Calculations on Ba2Cu2P2Te2O13 [C2/c] with DFT (r2SCAN) yield an electron m* at 3° relative to the c axis of 1.1 m0, a me* (3° from a*) of 9.4 m0 and an effective mass of electrons along the crystallographic b axis of 32 m0.
Calculations on K2BaCd2H8 [R-3m] with DFT (r2SCAN) yield an ab-plane effective electron mass of 0.61 m0 and an electron effective mass me* along the c direction of 5.1 m0.